- amorphous indium gallium oxide with an atomic In:Ga ratio of 1:2, H atom (neighbours Ga at 1.58 Å (which has 4 O); nearest O at 2.64 and 2.66 Å) at an O vacancy holding one H (charge +1; as H on metal; the missing O was bonded to 3 Ga; nearest metals Ga at 1.9 Å, Ga at 2.3 Å, Ga at 2.7 Å, Ga at 2.9 Å and Ga at 2.9 Å): r2SCAN meta-GGA (remark: such values missed their lab check, which had only other elements; a learned potential made the glass) electric quadrupole coupling constant C_Q of the ²H nucleus 0.072 MHz, quadrupolar asymmetry 0.09